Simulation summary

ordered LaP0.8As0.2 [Immm, no. 71], (010) facet, film 12.0 angstroms in thickness / SevenNet-l3i5 (machine-learned potential) / surface energy 0.62 J m⁻²